DFT results

Compound; System; Method; Remark; ⁶⁷Zn quadrupolar coupling constant C_Q [MHz]; Spin-up minus spin-down electron count in the atom's Voronoi cell [electrons]
diamond cubic Si; Zn_Si–Ni_i pair, charge 0, spin 1, about C3v symmetry, nucleus: Zn with 4 Si at 2.26 to 2.52 Å and 1 Ni at 2.30 Å, part of the defect, 2.3 Å from the atom with the most spin; r2SCAN on HSE06 geometries; the ground state is unsure; -45.6; 0.173